DFT results

r2SCAN on r2SCAN+rVV10 geometries predicts that a free-standing (111) slab of monoclinic (P21/c) HfO$_{2}$ with 6 cation layers (bare surfaces, 1 Ti at Hf sites per 49 Å² cell, dopants in the cation layer just below the surface) (remark: the same calculation in r2SCAN+rVV10 missed its lab check) has a segregation energy from the film's middle (negative if favorable) of -0.133 eV per Ti.